Calculated properties

[r²SCAN+rVV10 shifted to the HSE06 gap] PtAl2Br8 (C2/m): threshold energy for direct absorption of 1 per micrometer = 3.40 eV, calculated onset–gap separation (E_onset − E_gap) = 0.14 eV, threshold energy for direct absorption of 10 per micrometer = 4.08 eV, 589 nm absorption coefficient due to k-conserving transitions = 0.00 per μm, ideal solar conversion efficiency of a 0.5 micron thick PV cell without phonon-assisted absorption = 1.2 %
[r²SCAN shifted to the HSE06 gap] LiBaGaF6 (P312): threshold energy for direct absorption of 1 per micrometer = 8.98 eV, calculated onset–gap separation (E_onset − E_gap) = 0.30 eV, threshold energy for direct absorption of 10 per micrometer = 9.48 eV, 589 nm absorption coefficient due to k-conserving transitions = 0.00 per μm, ideal solar conversion efficiency of a 0.5 micron thick PV cell without phonon-assisted absorption = 0.0 %
[r²SCAN+rVV10 shifted to the HSE06 gap] monoclinic Al1 P2 Rb1 S7 (#5): threshold energy for direct absorption of 1 per micrometer = 3.79 eV, calculated onset–gap separation (E_onset − E_gap) = 0.10 eV, threshold energy for direct absorption of 10 per micrometer = 4.01 eV, 589 nm absorption coefficient due to k-conserving transitions = 0.00 per μm, ideal solar conversion efficiency of a 0.5 micron thick PV cell without phonon-assisted absorption = 0.4 %
[r²SCAN+rVV10 shifted to the HSE06 gap] monoclinic Gd1 I6 Rb3 (#5): threshold energy for direct absorption of 1 per micrometer = 4.46 eV, calculated onset–gap separation (E_onset − E_gap) = 0.11 eV, threshold energy for direct absorption of 10 per micrometer = 5.51 eV, 589 nm absorption coefficient due to k-conserving transitions = 0.00 per μm, ideal solar conversion efficiency of a 0.5 micron thick PV cell without phonon-assisted absorption = 0.0 %
[r²SCAN shifted to the HSE06 gap] trigonal Li1 O4 P1 Ra1 (#159): threshold energy for direct absorption of 1 per micrometer = 7.34 eV, calculated onset–gap separation (E_onset − E_gap) = 1.28 eV, threshold energy for direct absorption of 10 per micrometer = 7.72 eV, 589 nm absorption coefficient due to k-conserving transitions = 0.00 per μm, ideal solar conversion efficiency of a 0.5 micron thick PV cell without phonon-assisted absorption = 0.0 %
[r²SCAN+rVV10 shifted to the HSE06 gap] Cs3AuSe2 (R-3c): threshold energy for direct absorption of 1 per micrometer = 3.48 eV, calculated onset–gap separation (E_onset − E_gap) = 0.62 eV, threshold energy for direct absorption of 10 per micrometer = 3.81 eV, 589 nm absorption coefficient due to k-conserving transitions = 0.00 per μm, ideal solar conversion efficiency of a 0.5 micron thick PV cell without phonon-assisted absorption = 1.5 %
[r²SCAN shifted to the HSE06 gap] monoclinic Ba1 O8 P2 Pa1 (#15): threshold energy for direct absorption of 1 per micrometer = 3.67 eV, calculated onset–gap separation (E_onset − E_gap) = 0.31 eV, threshold energy for direct absorption of 10 per micrometer = 7.17 eV, 589 nm absorption coefficient due to k-conserving transitions = 0.00 per μm, ideal solar conversion efficiency of a 0.5 micron thick PV cell without phonon-assisted absorption = 0.7 %
[r²SCAN+rVV10 shifted to the HSE06 gap] monoclinic C9H15NO7 (#4): threshold energy for direct absorption of 1 per micrometer = 4.74 eV, calculated onset–gap separation (E_onset − E_gap) = 0.02 eV, threshold energy for direct absorption of 10 per micrometer = 5.04 eV, 589 nm absorption coefficient due to k-conserving transitions = 0.00 per μm, ideal solar conversion efficiency of a 0.5 micron thick PV cell without phonon-assisted absorption = 0.0 %
[r²SCAN shifted to the HSE06 gap] rhombohedral Ag2 Ce1 O6 Te1 (#148): threshold energy for direct absorption of 1 per micrometer = 2.92 eV, calculated onset–gap separation (E_onset − E_gap) = 0.26 eV, threshold energy for direct absorption of 10 per micrometer = 3.06 eV, 589 nm absorption coefficient due to k-conserving transitions = 0.00 per μm, ideal solar conversion efficiency of a 0.5 micron thick PV cell without phonon-assisted absorption = 5.5 %
[r²SCAN+rVV10 shifted to the HSE06 gap] hexagonal Cl4 H2 Sc1 Y1 (#187): threshold energy for direct absorption of 1 per micrometer = 4.23 eV, calculated onset–gap separation (E_onset − E_gap) = 0.00 eV, threshold energy for direct absorption of 10 per micrometer = 4.24 eV, 589 nm absorption coefficient due to k-conserving transitions = 0.00 per μm, ideal solar conversion efficiency of a 0.5 micron thick PV cell without phonon-assisted absorption = 0.0 %
[r²SCAN+rVV10 shifted to the HSE06 gap] K3Rh2Cl9 (P63/mmc): threshold energy for direct absorption of 1 per micrometer = 3.04 eV, calculated onset–gap separation (E_onset − E_gap) = 0.10 eV, threshold energy for direct absorption of 10 per micrometer = 4.58 eV, 589 nm absorption coefficient due to k-conserving transitions = 0.00 per μm, ideal solar conversion efficiency of a 0.5 micron thick PV cell without phonon-assisted absorption = 4.0 %
[r²SCAN+U+rVV10 shifted to the HSE06 gap] tetragonal Br2 Cl1 K1 Mn1 (#123): threshold energy for direct absorption of 1 per micrometer = 5.02 eV, calculated onset–gap separation (E_onset − E_gap) = 0.41 eV, threshold energy for direct absorption of 10 per micrometer = 5.16 eV, 589 nm absorption coefficient due to k-conserving transitions = 0.00 per μm, ideal solar conversion efficiency of a 0.5 micron thick PV cell without phonon-assisted absorption = 0.0 %